When orthorhombic CuFeBr₄ [C222₁] is calculated with r2SCAN+U+rVV10, the electron effective mass m* is 7.40 m0.